{"compound": "1T-HfS2", "system": "Al_Hf", "method": "DD-RSH-CAM", "shortest Al–S separation, defect charge +1 [Å]": 2.28, "off-center displacement of Al (charge state +1) [Å]": 0.47, "shortest Al–S separation, defect charge -1 [Å]": 2.45, "off-center displacement of Al (charge state -1) [Å]": 0.00}
{"compound": "3R-MoS2", "system": "Al_Mo", "method": "HSE06", "shortest Al–S separation, defect charge -3 [Å]": 2.37, "off-center displacement of Al (charge state -3) [Å]": 0.00}